Q: What does DFT (r2SCAN) give for BaTh(PO4)2 (space group C2/c)?
A: The effective electron mass in the c direction is 18 m_0.

Task: estimate the r2SCAN+rVV10 result for Sn(SO<sub>4</sub>)<sub>2</sub>·2H<sub>2</sub>O (space group P2<sub>1</sub>/c).
Answer: conduction-band effective mass normal to the (001) plane 0.69 m_0, effective electron mass in the a direction 0.90 m_0 and conduction-band effective mass along b 1.1 m_0

Task: estimate the DFT (r2SCAN) result for Cs1 Cu3 Er2 Se5 (space group Cmcm).
Answer: effective electron mass in the a direction 0.24 m_0, conduction-band effective mass along b 1.5 m_0 and effective electron mass in the c direction 1.9 m_0

Q: What does r2SCAN+rVV10 give for H4 S5 Sr3 (space group P-3m1)?
A: The in-plane (ab) electron effective mass is 0.61 m_0 and the effective electron mass in the c direction is 4.9 m_0.

Q: What does r2SCAN+rVV10 give for Li1 Pu1 Se4 Sr2 (space group P2/m)?
A: The conduction-band effective mass along b is 4.5 m_0.

Q: What does r2SCAN+U+rVV10 give for Cl6 F1 Mn1 Na4 (space group I-4m2)?
A: The in-plane (ab) electron effective mass is 5.6 m_0 and the effective electron mass in the c direction is 1.7 m_0.

Task: estimate the r2SCAN+U result for BaCrF5 (space group C2/c).
Answer: effective electron mass in the c direction 0.72 m_0 and conduction-band effective mass along b 37 m_0

Q: What does DFT (r2SCAN) give for O12 Ru2 Tm5 (space group C2/m)?
A: The m<sub>e</sub>* at 5° from a is 3.3 m_0, the conduction-band effective mass along b is 14 m_0 and the electron effective mass in a direction tilted 5 degrees from the perpendicular to the ab plane is 16 m_0.

Q: What does DFT (r2SCAN) give for Ag3VS4 (space group C2/c)?
A: The effective electron mass in the a direction is 0.66 m_0, the conduction-band effective mass along b is 0.82 m_0 and the conduction-band effective mass normal to the (001) plane is 10 m_0.

Task: estimate the r2SCAN+U result for Ce2 Na1 O6 Ta1 (space group P2<sub>1</sub>/c).
Answer: electron mass in a direction 20° away from the perpendicular to the b–c plane 2.8 m_0, conduction-band effective mass along b 3.0 m_0 and electron effective mass along [10−1] 26 m_0

Q: What does DFT (r2SCAN) give for CeNpN2Te (space group I4mm)?
A: The effective electron mass in the c direction is 27 m_0.

Q: What does DFT (r2SCAN) give for KSr2F6 (space group Immm)?
A: The conduction-band effective mass along b is 1.8 m_0 and the effective electron mass in the a direction is 6.0 m_0.